Task: estimate the MACE-MPA-0 (machine-learned potential) result for Nb2Ru [P4/mmm].
Answer: highest zone-centre vibration of the computed cell 247.9 cm⁻¹

Q: What does MACE-MPA-0 (machine-learned potential) give for TaNbWMn [Imm2]?
A: The highest zone-centre vibration of the computed cell is 218.8 cm⁻¹.

Task: estimate the HSE06 result for ordered Cs0.2Rb0.8Cl [Immm].
Answer: highest zone-centre vibration of the computed cell 147.0 cm⁻¹

Q: What does PBEsol give for CsCl-type RuGa?
A: The highest zone-centre vibration of the computed cell is 263.5 cm⁻¹, the Poisson's ratio (Hill average) is 0.303, the longitudinal speed of sound in a polycrystal is 5.864 km/s, the transverse speed of sound in a polycrystal is 3.119 km/s and the elastic Debye temperature is 437.0 K.

Task: estimate the PET-OMat-S (machine-learned potential) result for Si3CSn2 [Imm2].
Answer: highest zone-centre vibration of the computed cell 493.8 cm⁻¹

Task: estimate the r2SCAN+D3(BJ) result for HgGaSeI [P3m1].
Answer: highest zone-centre vibration of the computed cell 265.5 cm⁻¹

Task: estimate the PBEsol result for Ba2Ca4SeS5 [C2/m].
Answer: highest zone-centre vibration of the computed cell 269.1 cm⁻¹ and hole mass (harmonic mean over directions) 0.465 m_e

Task: estimate the HSE06+D3(BJ) result for IF [Cmcm].
Answer: highest zone-centre vibration of the computed cell 498.7 cm⁻¹

Q: What does PBEsol give for MgCdZnSe3 [Imm2]?
A: The highest zone-centre vibration of the computed cell is 305.6 cm⁻¹.

Task: estimate the MACE-MPA-0 (machine-learned potential) result for Ni3Ag [C2/m].
Answer: highest zone-centre vibration of the computed cell 263.3 cm⁻¹

Task: estimate the AM05 result for Ca2ZnTe3 [P6_322].
Answer: highest zone-centre vibration of the computed cell 249.8 cm⁻¹

Q: What does HSE06 give for AlNiPt2 [P4/mmm] (remark: doubtful)?
A: The highest zone-centre vibration of the computed cell is 279.8 cm⁻¹.

Task: estimate the rVV10 result for IrOCl [P3m1].
Answer: highest zone-centre vibration of the computed cell 448.5 cm⁻¹

Task: estimate the PBEsol result for CaBr4 [P-1].
Answer: highest zone-centre vibration of the computed cell 231.8 cm⁻¹

Task: estimate the HSE06 result for Y2AlN3 [Immm].
Answer: highest zone-centre vibration of the computed cell 650.7 cm⁻¹

Task: estimate the PET-MAD-S 1.6 (machine-learned potential) result for ZrZnIn [P6_3/mmc].
Answer: highest zone-centre vibration of the computed cell 218.2 cm⁻¹